DFT results

nitrogen vacancy near the Si₃N₄/Si(111) interface, 2.4 Å into the amorphous Si3N4 from interface 1, at a site bonded to 3 Si
functional: DFT (r2SCAN)
remark: one site in one model; one charge is only metastable; the defect moves or rebonds away from this site; the same calculation in HSE06 missed its lab check
(+1/-1) charge transition level above the Si VBM: 0.85 eV
(0/-1) charge transition level above the Si VBM: -0.43 eV

interstitial O near the interface of Si2N2O on Si(001), 0.3 Å into the Si from interface 2, bonded to 2 Si at charge 0, bonded to 2 Si at charge -2
functional: hybrid DFT (HSE06)
remark: one site in one model; one charge is only metastable; the defect moves or rebonds away from this site; this method missed its lab check
(0/-2) charge transition level above the Si VBM: 1.49 eV
trap level depth E_c − E_t for the 0/-2 transition, relative to E_c of silicon: -0.36 eV
thermodynamic transition level ε(0/-2) relative to the valence band maximum of amorphous Si₂N₂O: 3.27 eV
depth of the (0/-2) defect level below the conduction band edge of amorphous Si₂N₂O: 1.74 eV

interstitial Si near the interface of HfO2/SiO2 on Si(001), 2.2 Å into the amorphous SiO2 from interface 2, the first interface of SiO2 with HfO2, bonded to 4 O at charge +2, bonded to 2 O at charge 0
functional: DFT (r2SCAN)
remark: one site in one model; a metastable level in HSE06; includes a wider rearrangement of the stack; the defect moves or rebonds away from this site; its depth differs with its charge; the same calculation in HSE06 missed its lab check
(+1/0) charge transition level above the Si VBM: 0.12 eV

Si-Si + 2H complex at a regular bond near the Si₄O₅N₂/Si(001) interface, 0.1 Å into the amorphous Si4O5N2 from interface 2
functional: hybrid DFT (HSE06)
remark: one site in one model; one charge is only metastable; the passivant doesn't stay bonded at the defect; the defect moves or rebonds away from this site; this method missed its lab check
(+2/0) charge transition level above the Si VBM: -0.15 eV

interstitial H defect in the near-interface region of model 2 of the SiO₂/Si(001) stack, 1.2 Å into the Si from interface 1, bonded to 2 Si at charge +1, bonded to 1 O at charge -1
functional: TASK
remark: one site in one model; the H stays a proton, with its electrons on the stack's own atoms; the same calculation in HSE06 missed its lab check
(0/-1) charge transition level above the Si VBM: 0.70 eV

oxygen vacancy near the Al₂O₃/Si(001) interface, 1.0 Å into the amorphous Al2O3 from interface 2, the lower (001) face of Si against Al2O3, at a site bonded to 2 Al + 1 Si
functional: hybrid DFT (HSE06)
remark: one site in one model; one charge is only metastable; a nearby site is lower; a lower state of another sort isn't counted; this method missed its lab check
(+1/0) charge transition level above the Si VBM: -0.76 eV
trap level depth E_c − E_t for the +1/0 transition, relative to E_c of silicon: 1.88 eV
thermodynamic transition level ε(+1/0) relative to the valence band maximum of amorphous Al₂O₃: 2.59 eV
depth of the (+1/0) defect level below the conduction band edge of amorphous Al₂O₃: 2.85 eV

interstitial O near the interface of Hf0.5Zr0.5O2/SiO2 on Si(001), 1.5 Å into the amorphous SiO2 from interface 2, the first interface of SiO2 with Hf0.5Zr0.5O2, bonded to 1 O + 1 Si at charge 0, bonded to 2 Si at charge -2
functional: hybrid DFT (HSE06)
remark: one site in one model; one charge is only metastable; the defect moves or rebonds away from this site; not converged with the cell's size; its depth differs with its charge; this method missed its lab check
(-1/-2) charge transition level above the Si VBM: -1.22 eV
trap level depth E_c − E_t for the -1/-2 transition, relative to E_c of silicon: 2.35 eV
thermodynamic transition level ε(-1/-2) relative to the valence band maximum of amorphous SiO₂: 2.37 eV
depth of the (-1/-2) defect level below the conduction band edge of amorphous SiO₂: 5.10 eV
thermodynamic transition level ε(-1/-2) relative to the valence band maximum of amorphous Hf₀.₅Zr₀.₅O₂: 1.88 eV
depth of the (-1/-2) defect level below the conduction band edge of amorphous Hf₀.₅Zr₀.₅O₂: 3.43 eV

an O vacancy with added 2 H near the interface of HfO2 on Si(001), 1.1 Å into the amorphous HfO2 from interface 1, the upper (001) face of Si against HfO2
functional: DFT (r2SCAN)
remark: one site in one model; one charge is only metastable; the same calculation in HSE06 missed its lab check
(+2/+1) charge transition level above the Si VBM: 1.38 eV
(+1/0) charge transition level above the Si VBM: -0.07 eV

O vacancy near the interface of ZrO₂/SiO₂ on the Si(001) substrate, 2.3 Å into the amorphous SiO2 from interface 3, the second interface of SiO2 with ZrO2, at a site bonded to 2 Si
functional: TASK
remark: one site in one model; one charge is only metastable; not converged with the cell's size; the same calculation in HSE06 missed its lab check
(+1/0) charge transition level above the Si VBM: -1.47 eV

a Si vacancy near the interface of pseudomorphic Ge on Si(001), 3.4 Å into the Si from interface 1, at a site bonded to 4 Si
functional: hybrid DFT (HSE06)
remark: one site in one model; one charge is only metastable; a nearby site is lower; a lower state of another sort isn't counted; the defect moves or rebonds away from this site; this method missed its lab check
(-1/-2) charge transition level above the Si VBM: 0.85 eV
trap level depth E_c − E_t for the -1/-2 transition, relative to E_c of silicon: 0.28 eV